With r²SCAN+rVV10, we obtain for the reaction Ru(tmm)(CO)3 → Ru(tmm)(CO)2* + CO (Ru(tmm)(CO)3 = tricarbonyl(trimethylenemethane)ruthenium) at a full inhibitor layer of (3-aminopropyl)triethoxysilane (bound by APTES + H* → SiC7H18NO2* + C2H6O; 1.4 per nm²), less one molecule per cell, on amorphous SiO2 surface bearing 4.1 OH groups per nm² (supercell area of 1.45 nm²) (remark: one patch of a glass that a learned potential made; the slab has a lower form) a q_Bader of the reacting O atom at the transition state of -1.46 e, a q_Bader of the reacting Ru atom at the transition state of 0.85 e and a q_Bader of the reacting C atom at the transition state of 1.08 e.